DFT results

1. RbCuVF5 (space group Imma): r2SCAN meta-GGA largest spin moment on one atom 2.000 μB
2. Hf2TiSe6 (space group P-3m1), +2.4% biaxial strain in the (11-20) plane: DFT-LDA (remark: doubtful) density of states within about 0.2 eV of the Fermi level 0.155 states/eV per atom